DFT results

Q: What does HSE06+D3 give for Cs3Hg2MnCl9 (R-3m)?
A: The ΔEf is -1.6 eV per atom.

Q: What does r2SCAN+U give for K2Ni3F8 (R-3m, #166)?
A: The ΔEf is -2.5 eV per atom.

Q: What does r2SCAN+rVV10 give for KHgBr3 (C2/c)?
A: The ΔEf is -1.1 eV per atom.
In the lab, KHgBr3 (phase not stated) shows a formation enthalpy of -550.2 kJ/mol.

Task: estimate the r2SCAN+U result for Mn16O31N (Fmm2, #42).
Answer: ΔEf -1.8 eV per atom

Q: What does r2SCAN give for Mn2Pt5Ga (Cmmm)?
A: The ΔEf is -0.7 eV per atom.

Q: What does r2SCAN give for Sc2Rh5Si (Cmmm)?
A: The ΔEf is -0.9 eV per atom.

Q: What does r2SCAN give for InB3O6 (C2, #5)?
A: The ΔEf is -2.4 eV per atom.

Q: What does r2SCAN+rVV10 give for CsBiMgSe3 (Cmcm)?
A: The ΔEf is -1.1 eV per atom.

Q: What does r2SCAN+rVV10 give for CdP4 (P21/c, #14)?
A: The ΔEf is -0.1 eV per atom.

Task: estimate the r2SCAN result for TaSn (Immm, #71).
Answer: ΔEf 0.2 eV per atom

Q: What does r2SCAN give for Ag2CrF8 (P21/c, #14)?
A: The ΔEf is -1.9 eV per atom.

Task: estimate the r2SCAN+rVV10 result for AgAlGeSe4 (I-4, #82).
Answer: ΔEf -0.5 eV per atom